DFT results

Within r2SCAN+rVV10, a free-standing (011) film of 8 cation layers cut from polar orthorhombic (Pca21) Hf0.5Zr0.5O2 (polar axis c, Hf and Zr in alternate planes, with 3 NH3 taken up on each face per 37 Å² cell) (remark: not checked against measurements; includes the effect of the field from its faces' net charge; the bare film is only metastable; it may have no barrier to the lower form; only metastable) is found to have an energy change from the bare film (per NH3 taken up, negative if favorable) of -1.144 eV.
Within r2SCAN on r2SCAN+rVV10 geometries, a free-standing (001) film of 6 cation layers cut from polar orthorhombic (Pca21) ZrO2 (polar axis c, 1×2 cell, with 2 × (OH⁻ added on the positive face and H⁺ added on the negative face), doped with 1 Zn for Zr and 1 O vacancy per 53 Å² cell, dopants in the outermost cation layer at the polarization's positive face) (remark: not checked against measurements; the doped film is only metastable; sensitive to the arrangement of H) is found to have a change on doping in the vacuum-level step (polarization's positive face minus polarization's negative face) of 0.69 eV.
Within LAK ΔSCF on r2SCAN geometries, the nearest metal to an H on metal at an O vacancy holding two H (charge 0) in gallium zinc oxide (amorphous, 1 Ga per 2 Zn) (remark: not checked against measurements; a learned potential made the glass; some sites include a lasting rearrangement of the glass) is found to have a core-level Zn 2p binding-energy shift (relative to its element's mean in the defect-free film, highest of 7 sites where that is Zn) of 0.67 eV and a scatter (1σ) of the core-level Zn 2p binding-energy shift (over 7 sites where that is Zn) of 0.42 eV.
Within ωB97M-V/SMD//B3LYP-D4, the second transition state in the aqueous cleavage of the Si-O bond of Si(OSiH3)F2-OSiH3 (a cluster model of SiO2) by H3PO4 (2 further explicit waters, etchant at 1 mol/L, associative path; at this point: H transfer) is found to have a Si-O Wiberg bond order (bond to the leaving group) of 0.47, an intrinsic atomic orbital charge on the central Si of 1.98 e and an intrinsic atomic orbital charge on the leaving O of -0.91 e.
the reactant adduct in the vapor-phase ligand-exchange step WH₃Br₂ + AlH₃ → WH₄Br + AlH₂Br (doublet) was studied in ωB97X-D3(BJ), where its Al-Br distance (bond that the reaction forms) equals 4.49 Å and its Al-Br Mayer bond order (bond that the reaction forms) equals 0.00.
substitutional H on the Ti site 4.2 Å below the Si-terminated C49-TiSi₂(021) surface (axes a < c < b, H sits at the side of the vacancy, whose formation is included) was studied in RPBE on rescaled rev-vdW-DF2 geometries (remark: the same calculation in rev-vdW-DF2 missed its lab check on pure metals; the real surface would probably be partly covered by its own adatoms), where its substitution energy (H taken from gaseous ½ H2, Ti returned to solid Ti) equals 3.78 eV and its segregation energy (from the like site 4.5 Å deep, negative if this site is favored) equals 0.08 eV.
C on O's site next to Sn on Hf's site in monoclinic HfO2 (P21/c) (charge -1, spin 1/2, on the O site with 4 Hf at a mean 2.20 Å, about C1 symmetry, nucleus: C with 1 Sn at 2.06 Å and 3 Hf at 2.24 to 2.31 Å, part of the defect and with the most spin) was studied in DD-PBE0 on HSE06 geometries (remark: this charge is never the stable one), where its isotropic ¹³C hyperfine coupling a equals 34.7 MHz, its axial ¹³C hyperfine coupling b (A∥ = a + 2b) equals 61.5 MHz and its net spin on the atom (in its Voronoi cell) equals 0.726 electrons.
The O PKA in InGaZnO₄ (layered, Ga/Zn-ordered structure, axes b < a < c, bonded to 3 In and 1 Zn, 182-atom cell at 0 K, kicked along [-0.12 -1 0.98], 48° from pointing at a bonded neighbour, on a line that passes 0.6 Å from the Ga atom 4.5 Å ahead, one trajectory after a recoil of 15.7 eV) was studied in r2SCAN molecular dynamics, where its final distance of the struck atom from its site equals 3.5 Å.